Calculated properties

Q: What does MACE-MPA-0 (machine-learned potential) give for tetragonal CoCuAl₄ (space group P4/mmm)?
A: The energy of formation is -0.2 eV per atom.